DFT results

When a neutral missing Ir atom (VIr) (7-fold site) in Cu<sub>2</sub>Ir<sub>7</sub>La<sub>3</sub> [C2/m, No. 12] (36 atoms/cell) is calculated with DFT (PBEsol), the density of electronic states g(E) within roughly 0.4 eV on either side of the Fermi level is 0.668 states/eV per atom.
We ran vdW-DF2 on YCaSeS [R3m, No. 160] and found that its density of electronic states g(E) within roughly 0.4 eV on either side of the Fermi level is 0.376 states/eV per atom.
When a neutral missing Ti atom (VTi) in NbTi<sub>2</sub>B<sub>4</sub> [Immm, No. 71] (35 atoms/cell) is calculated with DFT (PBEsol), the density of electronic states g(E) within roughly 0.4 eV on either side of the Fermi level is 0.370 states/eV per atom.
We ran rVV10 on ordered Hf<sub>0.875</sub>Ti<sub>0.125</sub>C [P4/mmm, No. 123] and found that its density of electronic states g(E) within roughly 0.4 eV on either side of the Fermi level is 0.147 states/eV per atom.
We ran r2SCAN+SOC on K replacing Sr (KSr) in ZnSrSb<sub>2</sub> [P4/nmm, No. 129] (on 1 of 8 sublattice sites) and found that its density of electronic states g(E) within roughly 0.4 eV on either side of the Fermi level is 0.176 states/eV per atom.
When Br replacing Te (BrTe) (4-fold site) in Sc<sub>3</sub>Te<sub>4</sub> [Pbam, No. 55] (on 1 of 16 sublattice sites) is calculated with hybrid DFT (HSE06), the density of electronic states g(E) within roughly 0.4 eV on either side of the Fermi level is 0.302 states/eV per atom.
When Nb4RuRhAl6 intermetallic [No. 164] is calculated with SCAN (remark: doubtful: the average over energy may be far from the value at the Fermi level itself, and can even change the other way), the density of electronic states g(E) within roughly 0.4 eV on either side of the Fermi level is 0.553 states/eV per atom.
We ran r2SCAN+SOC on Zn replacing Au (ZnAu) in AuMg<sub>2</sub>BaSi [I4mm, No. 107] (on 1 of 5 sublattice sites) and found that its density of electronic states g(E) within roughly 0.4 eV on either side of the Fermi level is 0.391 states/eV per atom.
We ran DFT (PBEsol) on Ru<sub>2</sub>Ba<sub>3</sub>O<sub>8</sub> [R-3m, No. 166] (remark: doubtful: the average over energy may be far from the value at the Fermi level itself, and can even change the other way) and found that its density of electronic states g(E) within roughly 0.4 eV on either side of the Fermi level is 0.526 states/eV per atom.
We ran GAM on Se replacing S (SeS) in Y<sub>8</sub>CTe<sub>3</sub>S<sub>3</sub> [R-3m, No. 166] (on 1 of 6 sublattice sites) and found that its density of electronic states g(E) within roughly 0.4 eV on either side of the Fermi level is 0.449 states/eV per atom.
We ran r2SCAN+D3(BJ)-ATM+SOC on AlNb<sub>4</sub>C<sub>2</sub> [Cmcm, No. 63] and found that its density of electronic states g(E) within roughly 0.4 eV on either side of the Fermi level is 0.402 states/eV per atom.
We ran HISS on ordered MoAs<sub>0.5</sub>P<sub>0.5</sub> [P-6m2, No. 187] and found that its density of electronic states g(E) within roughly 0.4 eV on either side of the Fermi level is 0.332 states/eV per atom.
When Hf6GaSb2 [P-62m] is calculated with hybrid DFT (HSE06), the density of electronic states g(E) within roughly 0.4 eV on either side of the Fermi level is 0.282 states/eV per atom.
We ran DFT (r2SCAN) on Br replacing B (BrB) (3-fold site) in Ta<sub>3</sub>B<sub>4</sub> [Immm, No. 71] (on 1 of 20 sublattice sites) and found that its density of electronic states g(E) within roughly 0.4 eV on either side of the Fermi level is 0.335 states/eV per atom.
We ran HSE12s on ZrPd2Sb [P63/mmc] and found that its density of electronic states g(E) within roughly 0.4 eV on either side of the Fermi level is 0.438 states/eV per atom.
When MoTiV<sub>2</sub>O<sub>8</sub> [Cmm2, No. 35] is calculated with DFT (r2SCAN), the density of electronic states g(E) within roughly 0.4 eV on either side of the Fermi level is 0.337 states/eV per atom, the spin polarisation in the vicinity of the Fermi level is 94.08 % and the maximum local spin moment is 1.323 Bohr magnetons.